Compound; System; Functional; Remark; E_c (intrinsic, max. path slope, forward) [MV/cm]; Backward intrinsic coercive field (maximum-slope estimate from the switching path) [MV/cm]
polar o-HfO2 with 12.5% of the cations replaced by Gd and 3.12% of the O sites left vacant as compensation; 0% biaxially strained (111) film, disorder represented by a single Hf28Gd4O62 SQS, concerted polarization flip, polar and spacer layers exchanging roles; r²SCAN+rVV10; "this method missed its lab check; real films switch at far lower fields"; 9.9; 2.6
polar o-HfO2 with 6.25% of the cations replaced by La and 1.56% of the O sites left vacant as compensation; -2% biaxially strained (001) film, disorder represented by a single Hf30La2O63 SQS, concerted polarization flip, polar and spacer layers exchanging roles; LDA; "the same calculation in r2SCAN+rVV10 missed its lab check; real films switch at far lower fields"; 14.5; 5.5
Ta,N-codoped polar orthorhombic Hf0.5Zr0.5O2 (Pca2₁) with Ta on 12.5% of cation sites and N on 6.25% of anion sites; at zero stress, one Hf14Zr14Ta4O60N4 SQS realization, spatially uniform switching, roles of polar and spacer layers exchanged; r²SCAN+rVV10; "this method missed its lab check; another path to the same state is lower; real films switch at far lower fields"; 14.0; 9.8
polar o-Hf0.25Zr0.75O2 with 3.12% of the cations replaced by Sr and 1.56% of the O sites left vacant as compensation; zero external stress, single Zr24Hf7SrO63 SQS cell, concerted ferroelectric switching by O migration across the cation layers via Pbcm; r2SCAN; "the same calculation in r2SCAN+rVV10 missed its lab check; real films switch at far lower fields"; 15.9; 16.2
wurtzite GaN alloyed with Mg and Zr at 8.33% and 8.33% of the cation sites, respectively; (0001) film with ε_xx = ε_yy = -2% in the film plane, one Ga40Mg4Zr4N48 SQS supercell, all dipoles reversed together via the layered hexagonal structure; PBEsol; "the same calculation in r2SCAN+rVV10 missed its lab check; real films switch at far lower fields"; 40.5; 40.2
wurtzite ZnO with Na on 16.7% of the cation sites and Ga on 16.7% of the cation sites; stress-free, one quasi-random Zn32Na8Ga8O48 cell, uniform polarization reversal through the layered hexagonal structure; r²SCAN+rVV10; "this method missed its lab check; real films switch at far lower fields"; 13.5; 13.7
Ti-alloyed polar Pca2₁ Hf0.25Zr0.75O2 with Ti on 3.12% of cation sites; zero pressure, single Zr24Hf7TiO64 SQS realization, uniform (no nucleation or domain walls) switching through the tetragonal phase; r2SCAN; "the same calculation in r2SCAN+rVV10 missed its lab check; real films switch at far lower fields"; 11.4; 10.8
wurtzite Zn0.67Mg0.33O with 4.17% Li on the cation sublattice compensated by V_O on 2.08% of O sites; zero stress, single Zn30Mg16Li2O47 SQS, homogeneous polarization switching via the nonpolar h-BN-like phase; PBEsol; "the same calculation in r2SCAN+rVV10 missed its lab check; real films switch at far lower fields"; 10.8; 10.0
wurtzite AlN with 18.8% Mg on the cation sublattice compensated by V_N on 6.25% of N sites; zero stress, single Al39Mg9N45 SQS, homogeneous polarization switching via the nonpolar h-BN-like phase; PBEsol; "the same calculation in r2SCAN+rVV10 missed its lab check; real films switch at far lower fields"; 14.6; 14.8
polar orthorhombic (Pca21) ZrO2; coherent (nucleation-free) switching with polar-spacer role reversal, (011) film, -1% biaxial strain; r2SCAN; "the same calculation in r2SCAN+rVV10 missed its lab check; real films switch at far lower fields"; 9.7; 9.7
wurtzite AlN with Ti on 8.33% of the cation sites and C on 8.33% of the anion sites; stress-free, one quasi-random Al44Ti4C4N44 cell, uniform polarization reversal through the layered hexagonal structure; PBEsol; "the same calculation in r2SCAN+rVV10 missed its lab check; real films switch at far lower fields"; 20.2; 19.1
polar o-ZrO2 with 6.25% of the cations replaced by Er and 1.56% of the O sites left vacant as compensation; 0% biaxially strained (001) film, disorder represented by a single Zr30Er2O63 SQS, concerted polarization flip, polar and spacer layers exchanging roles; r²SCAN+rVV10; "this method missed its lab check; real films switch at far lower fields"; 7.5; 5.8